Within PBE+U, GdFe6Ga2Al4 [Immm] is found to have a largest spin moment on one atom of 7.000 μB. GaAlP2 [P3m1] (+3% uniaxial strain along [0001], other dimensions held) was studied in DFT-LDA (remark: without LO-TO splitting), where its highest zone-center phonon frequency equals 428 cm-1.